First-principles data

clean (001) face of HfO2 in the monoclinic phase, surface Hf atom (bonded to 6 O, and to C of the adsorbate; 0.8 Å below the adsorbate-free surface's top heavy atom) beside reacted AlEt3 (split into C4H10Al (on Hf and O) and C2H5 (on Hf)), coverage 0.95 per nm² | r²SCAN+rVV10 (remark: the surface is metastable, as it has a lower form; other products may be lower) | shortest bond length Hf-O: 2.02 Å | longest bond length Hf-O: 2.43 Å | bond length Hf-C (to the adsorbate): 2.60 Å